| formula | case | method | remark | result |
|---|---|---|---|---|
| Si0.5Ge0.5(100), with OH on each dimer's Si and H on its Ge, on alternate sides of the row | Si atom (in SiH3; bonded to 3 H, and to Si of the surface) of reacted Si2H6 (split into SiH3 (on Si) and H4OSi (with OH from the slab, with no bond to the surface)), coverage 0.82 per nm² | HSE06 ΔSCF on r2SCAN+rVV10 geometries | its lab check passed, but had no case like this; one random arrangement of the alloy; other products may be lower | core-level Si 2p3/2 binding energy (from the vacuum level of the adsorbate-free surface, calibrated to one measured line) 104.54 eV; core-level Si 2p3/2 binding-energy shift (relative to the substrate's own line) 0.81 eV |
| amorphous HfO2 with 6.7 OH per nm² | Si atom (bonded to 3 Cl and Si, and to 2 O of the surface) of intact adsorbed Si2Cl6, coverage 0.84 per nm² | PBEsol ΔSCF on r2SCAN+rVV10 geometries | its lab check passed, but had no case like this; one small patch, and a learned potential made the glass; at best metastable, as a reacted form is lower | core-level Si 2p3/2 binding energy (from the vacuum level of the adsorbate-free surface, calibrated to one measured line) 106.75 eV |
| bare (100)-oriented copper surface | Si atom (in Cl5Si2; bonded to 2 Cl and Si, and to 2 Cu of the surface) of reacted Si2Cl6 (split into Cl5Si2 (on Cu) and Cl (on Cu)), coverage 0.99 per nm² | PBEsol ΔSCF on r2SCAN+rVV10 geometries | its lab check passed, but had no case like this; other products may be lower | core-level Si 2p3/2 binding energy (from the Fermi level, calibrated to one measured line) 100.99 eV |
| Cl-terminated Si(100)-(2×1) (one Cl per dimer atom) | surface Si atom (bonded to 3 Si, and to Si of the adsorbate; 1.9 Å below the adsorbate-free surface's top heavy atom) beside reacted SiCl2 (turned into Cl3Si (with Cl from the slab, on Si)), coverage 0.85 per nm² | r2SCAN ΔSCF on r2SCAN+rVV10 geometries | its lab check passed, but had no case like this; other products may be lower | core-level Si 2p3/2 binding energy (from the vacuum level of the adsorbate-free surface, calibrated to one measured line) 105.07 eV; core-level Si 2p3/2 binding-energy shift (relative to the substrate's own line) 0.14 eV; initial-state part of the Si 2p3/2 shift (relative to the substrate's own line) 0.06 eV; final-state (screening) part of the Si 2p3/2 shift (relative to the substrate's own line) 0.08 eV |
| bare (111)-oriented palladium surface | Si atom (in ClSi; bonded to Cl, and to 3 Pd of the surface) of reacted Si2Cl6 (split into Cl3Si (on Pd), 2 × Cl (on Pd) and ClSi (on Pd)), coverage 0.95 per nm² | RPBE ΔSCF on r2SCAN+rVV10 geometries | its lab check passed, but had no case like this; other products may be lower | core-level Si 2p3/2 binding energy (from the Fermi level, calibrated to one measured line) 100.02 eV |
| hydroxylated w-ZnO(0001) with a bridging OH coverage of 5.6 nm⁻² | Si atom (bonded to 3 H and N, and to O of the surface; one of 2 alike) of intact adsorbed trisilylamine, coverage 0.92 per nm² | r2SCAN ΔSCF on r2SCAN+rVV10 geometries | its lab check passed, but had no case like this; the slab has an unscreened polarization field; the slab's own field lowers the top's lines by roughly 0.2 eV against the substrate's; at best metastable, as a reacted form is lower; a bond of the surface opens | core-level Si 2p3/2 binding energy (from the vacuum level of the adsorbate-free surface, calibrated to one measured line) 104.37 eV |
| bare β-Si3N4(0001) | surface Si atom (bonded to 3 N, and to Ru of the adsorbate; 0.2 Å below the adsorbate-free surface's top heavy atom) beside intact adsorbed Ru(EtCp)2, coverage 0.67 per nm² | r2SCAN ΔSCF on r2SCAN+rVV10 geometries | its lab check passed, but had no case like this; the surface is metastable, as it has a lower form; partly dissociated, with a bond stretched by over 18% | core-level Si 2p3/2 binding energy (from the vacuum level of the adsorbate-free surface, calibrated to one measured line) 106.30 eV; core-level Si 2p3/2 binding-energy shift (relative to the substrate's own line) -0.51 eV; initial-state part of the Si 2p3/2 shift (relative to the substrate's own line) -0.06 eV; final-state (screening) part of the Si 2p3/2 shift (relative to the substrate's own line) -0.45 eV |
| bare NiSi(010), in the setting Pnma, whose b is the shortest axis | Si atom (bonded to 4 I, and to Si of the surface) of intact adsorbed SiI4, coverage 0.89 per nm² | PBEsol ΔSCF on r2SCAN+rVV10 geometries | its lab check passed, but had no case like this; the thin slab distorts; the surface is metastable, as it has a lower form; partly dissociated, with a bond stretched by over 18%; at best metastable, as a reacted form is lower | core-level Si 2p3/2 binding energy (from the Fermi level, calibrated to one measured line) 100.86 eV; core-level Si 2p3/2 binding-energy shift (relative to the substrate's own line) 1.09 eV |